Calculated properties

Formula  Space group  Method  Average nearest-neighbor distance at the 12-coordinate Rh site [Å]
RhCu2Al4  C2/m, no. 12  r²SCAN  2.702